Calculated properties

With DFT-HSE06, we obtain for P substituting for S (P(S)) (3-fold site) in LiMn3S4F2 [P-3m1] (on 1 of 12 sublattice sites) a density of states within about 0.4 eV of the Fermi level of 0.209 states/eV per atom, a spin polarisation near the Fermi level of 91.15 %, a net spin moment of the cell of 35.06 μB and a largest spin moment on one atom of 4.296 μB.